Calculated properties

## polar orthorhombic (Pca21) HfO2 with Y on 6.25% of the cation sites and Mo on 3.12% of the cation sites, zero external stress, single Hf29Y2MoO64 SQS cell, concerted ferroelectric switching by O migration across the cation layers via Pbcm
DFT (r2SCAN) results
remark: the same calculation in r2SCAN+rVV10 missed its lab check; real films switch at far lower fields
intrinsic coercive field from the maximum slope of the switching path, forward: 18.8 MV/cm
intrinsic coercive field for backward switching, from the steepest slope of the energy path: 18.7 MV/cm

## polar orthorhombic (Pca21) ZrO2 with Zn on 3.12% of the cation sites and compensating vacancies on 1.56% of the O sites, (001) film at -2% biaxial strain, one quasi-random Zr31ZnO63 cell, uniform polarization reversal through the tetragonal structure
DFT-PBEsol results
remark: the same calculation in r2SCAN+rVV10 missed its lab check; real films switch at far lower fields
intrinsic coercive field from the maximum slope of the switching path, forward: 8.5 MV/cm
intrinsic coercive field for backward switching, from the steepest slope of the energy path: 6.7 MV/cm

## polar Pca2₁ phase of HfO2 with 6.25 cat.% Gd and compensating vacancies on 1.56% of O sites, film orientation (001), biaxial strain +1%, one Hf30Gd2O63 SQS, switching path: uniform, via Pbcm, oxygen through the cation planes
DFT-PBEsol results
remark: the same calculation in r2SCAN+rVV10 missed its lab check; real films switch at far lower fields
intrinsic coercive field from the maximum slope of the switching path, forward: 18.0 MV/cm
intrinsic coercive field for backward switching, from the steepest slope of the energy path: 17.9 MV/cm

## polar Pca2₁ phase of Hf0.25Zr0.75O2 with 12.5 cat.% Sc and compensating vacancies on 3.12% of O sites, zero stress, single Zr21Hf7Sc4O62 SQS cell, homogeneous polarization switching with polar and spacer layers interchanged
r2SCAN+rVV10 results
remark: this method missed its lab check; real films switch at far lower fields
intrinsic coercive field from the maximum slope of the switching path, forward: 8.6 MV/cm
intrinsic coercive field for backward switching, from the steepest slope of the energy path: 3.9 MV/cm

## polar orthorhombic (Pca21) ZrO2 with N on 3.12% of the anion sites and F on 3.12% of the anion sites, stress-free, Zr32O60N2F2 cell, uniform polarization reversal through the tetragonal structure
DFT-PBEsol results
remark: the same calculation in r2SCAN+rVV10 missed its lab check; real films switch at far lower fields
intrinsic coercive field from the maximum slope of the switching path, forward: 11.1 MV/cm
intrinsic coercive field for backward switching, from the steepest slope of the energy path: 10.5 MV/cm

## ferroelectric orthorhombic ZrO2 (space group Pca21) with 6.25% of the anion sites occupied by S, stress: 0, cell: Zr32O60S4, polarization switching: homogeneous, path: via tetragonal
r2SCAN+rVV10 results
remark: this method missed its lab check; the tetragonal structure is distorted; real films switch at far lower fields
intrinsic coercive field from the maximum slope of the switching path, forward: 17.4 MV/cm
intrinsic coercive field for backward switching, from the steepest slope of the energy path: 20.4 MV/cm

## polar Pca2₁ phase of HfO2 with 6.25 cat.% Eu and compensating vacancies on 1.56% of O sites, zero stress, single Hf30Eu2O63 SQS cell, homogeneous polarization switching with polar and spacer layers interchanged
DFT (r2SCAN) results
remark: the same calculation in r2SCAN+rVV10 missed its lab check; another path to the same state is lower; real films switch at far lower fields
intrinsic coercive field from the maximum slope of the switching path, forward: 13.1 MV/cm
intrinsic coercive field for backward switching, from the steepest slope of the energy path: 10.7 MV/cm

## polar orthorhombic (Pca21) Hf0.5Zr0.5O2 with Ca on 6.25% of the cation sites and Ta on 12.5% of the cation sites, zero external stress, single Hf13Zr13Ta4Ca2O64 SQS cell, concerted ferroelectric switching by O migration across the cation layers via Pbcm
DFT (LDA) results
remark: the same calculation in r2SCAN+rVV10 missed its lab check; real films switch at far lower fields
intrinsic coercive field from the maximum slope of the switching path, forward: 18.3 MV/cm
intrinsic coercive field for backward switching, from the steepest slope of the energy path: 20.7 MV/cm